Task: estimate the PBE0@PBE result for chalcopyrite ZnSnP2 (I-42d) (-1.5% uniaxial strain along [001]).
Answer: computed band gap 2.30 eV
Experiment gives unstrained ZnSnP2 (I-42d) a band gap of 1.66 eV.

Q: What does PW91 give for Cd3S2Se (P3m1)?
A: The volume is 27.3 Å³/atom.

Q: What does WC give for Pd2Ni3 (C2/m) (no spin)?
A: The volume is 12.2 Å³/atom.

Task: estimate the PET-OMat-S (machine-learned potential) result for CsNaCd$_8$Bi$_6$ (Pmmm) (ε$_{biax}$ = -0.75% in the (001) plane).
Answer: energy relative to the unstrained cell 0.229 meV/atom and mean in-plane stress, positive in tension -0.158 GPa

Task: estimate the DFT-PBE result for HfSi$_3$C$_2$Ge$_2$ (P3m1) (P = 12 GPa).
Answer: density of states within about 0.2 eV of the Fermi level 0.416 states/eV per atom

Q: What does PW91 give for GeSb$_2$Se$_4$ (I$\bar{4}$m2) (remark: without LO-TO splitting)?
A: The highest zone-center phonon frequency is 133 cm-1.

Task: estimate the DFT-PBEsol result for W$_2$IrPt (Pmm2) (ε$_{biax}$ = -2.25% in the (100) plane).
Answer: density of states within about 0.2 eV of the Fermi level 0.506 states/eV per atom, mean Fermi velocity 4.997 10⁵ m/s, energy relative to the unstrained cell 34.67 meV/atom and mean in-plane stress, positive in tension -17.08 GPa

Task: estimate the WC result for cubic PTO.
Answer: computed band gap 1.57 eV